Computed values

monoclinic Br<sub>2</sub>CdFTl in No. 11, biaxially strained by +1% in the (001) plane by rVV10 => E<sub>strained</sub> − E<sub>unstrained</sub> 0.530 meV atom⁻¹, direction-averaged in-plane stress σ<sub>ip</sub> (positive for tension) 0.321 GPa
Mn2CoAl in F-43m, +3% biaxial strain in the (110) plane by r2SCAN => strain perpendicular to the (110) plane -2.095 %
HgZn4SSe4 in R3m, +1% biaxial strain in the (10-10) plane, other dimensions held by HSE06 => mean nearest-neighbor separation 2.469 Å, shortest Se–neighbor distance in the first coordination shell 2.477 Å, longest Se–X distance (X = first-shell neighbor) 2.649 Å
hexagonal Cd<sub>3</sub>Ni<sub>2</sub>Zr in No. 191 by r2SCAN+rVV10 => DOS near E<sub>F</sub> (about ±0.2 eV) 0.717 states/eV per atom
monoclinic AsNbSi<sub>3</sub>Ta in No. 8, at the lattice parameters of TaNbAsP<sub>3</sub> by PBEsol => lowest Γ-point phonon frequency excluding acoustic modes (imaginary reported as negative) 72.87 1/cm
L21 AlNbRu<sub>2</sub>, uniaxial strain ∥ [001]: -0.8% by HSE06 (remark: without LO-TO splitting) => ω<sub>max</sub>(Γ) 319 1/cm
orthorhombic Al<sub>2</sub>RuW in No. 38 by r2SCAN => DOS near E<sub>F</sub> (about ±0.2 eV) 0.677 states/eV per atom
Cr2IrAu5 in I4/mmm by LDA => total magnetic moment per atom 0.99 μB per atom
tetragonal Ga<sub>2</sub>S<sub>2</sub>Te in No. 109 by r2SCAN => C<sub>44</sub> 24.76 GPa, Voigt-Reuss-Hill Poisson ratio ν<sub>VRH</sub> 0.198, aggregate compressional wave velocity V<sub>P</sub> 3.783 km s⁻¹, aggregate shear-wave velocity V<sub>S</sub> 2.321 km s⁻¹, Debye temperature from elastic constants 257.6 K
Na2CdSnCl6 in R3 by r2SCAN+SOC => formation energy from the elements -1.57 eV per atom
Hf3ZrSn2C2 in P3m1 by MS-B86bl (remark: doubtful: it includes the strain energy of another functional's geometry) => formation energy from the elements -0.85 eV per atom
trigonal CaO<sub>8</sub>Zn<sub>7</sub> in No. 156, biaxially strained by +1.5% in the (10-10) plane by r2SCAN => computed direct band gap 1.473 eV
RhCu in Pm-3m by optB88-vdW (remark: without LO-TO splitting) => ω<sub>max</sub>(Γ) 227 1/cm
ZnNi2Ga in P4/mmm by PBEsol => Debye temperature from elastic constants 387.6 K
rhombohedral AlIn<sub>3</sub>N<sub>7</sub>Sc<sub>3</sub> in No. 160 by r2SCAN => volume per atom 11.5 Å³ per atom
trigonal CdSe<sub>3</sub>Zn<sub>2</sub> in No. 156, at 4.5 GPa by HSE06 => computed bandgap energy 1.98 eV